At the DFT (PBEsol) level, C3Ta2V (space group C2/c, #15) shows an E_form of -0.6 eV atom⁻¹.
According to SevenNet-0 (machine-learned potential), As2CrKS7 (space group C2, #5) has a G_Hill of 6.96 GPa, a Young's modulus (Voigt–Reuss–Hill average) of 18.02 GPa, a Poisson's ratio (Hill) of 0.295, a polycrystalline longitudinal sound velocity of 3.030 km s⁻¹, an isotropic aggregate VS of 1.633 km s⁻¹ and a Debye temperature from elastic constants of 181.1 K.